DFT results

1. tetragonal FeCo$_4$Ni$_3$ intermetallic (P$\bar{4}$m2, tetragonal): PET-OMat-S (machine-learned potential) shear modulus (Hill average) 92.52 GPa, Young's modulus (Hill average) 237.3 GPa, elastic constant C11 254.2 GPa, elastic constant C12 135.6 GPa, elastic constant C13 153.1 GPa, elastic constant C33 246.8 GPa
2. cubic vanadium ruthenium antimonide (VRuSb) (F$\bar{4}$3m, cubic), on the lattice of NbRuSb: PBE bulk modulus 116 GPa